Simulation summary

orthorhombic scandium cobalt silicide (ScCoSi₂) (Immm) was studied in r2SCAN meta-GGA, where its colour CIELAB (L*) equals 72, its colour CIELAB (a*) equals 1, its colour CIELAB (b*) equals -2 and its colour CIELAB (C*) equals 2. Within r2SCAN meta-GGA, rhombohedral magnesium titanium niobium nitride (Mg₄TiNb₃N₈) (R3̄m) is found to have a colour CIELAB (L*) of 56, a colour CIELAB (a*) of -6, a colour CIELAB (b*) of -14 and a colour CIELAB (C*) of 15. hexagonal Y₃Mg₃PtCuGa (P6̄) was studied in r2SCAN meta-GGA, where its colour CIELAB (L*) equals 83, its colour CIELAB (a*) equals -6, its colour CIELAB (b*) equals 4 and its colour CIELAB (C*) equals 7. orthorhombic Zr-Nb-Zn compound Zr₆NbZn₅ (Immm) was studied in r2SCAN meta-GGA, where its colour CIELAB (L*) equals 79, its colour CIELAB (a*) equals 0.00, its colour CIELAB (b*) equals 0.00 and its colour CIELAB (C*) equals 1. Within r2SCAN meta-GGA, tetragonal Ba-Pd-In-Sn compound BaPdInSn₂ (I4mm) is found to have a colour CIELAB (L*) of 77, a colour CIELAB (a*) of 0.00, a colour CIELAB (b*) of 2 and a colour CIELAB (C*) of 2. Within r2SCAN meta-GGA, orthorhombic Nb-Ni compound NbNi₄ (Imma) is found to have a colour CIELAB (L*) of 85, a colour CIELAB (a*) of -2, a colour CIELAB (b*) of 2 and a colour CIELAB (C*) of 2. Ag2AlSn (P4/mmm) was studied in r2SCAN meta-GGA, where its colour CIELAB (L*) equals 90, its colour CIELAB (a*) equals 1, its colour CIELAB (b*) equals -2 and its colour CIELAB (C*) equals 2. tetragonal Sr-Rh-Pt-Sn compound Sr₂Rh₄PtSn₃ (P4̄m2) was studied in r2SCAN meta-GGA, where its colour CIELAB (L*) equals 77, its colour CIELAB (a*) equals 1, its colour CIELAB (b*) equals 3 and its colour CIELAB (C*) equals 3.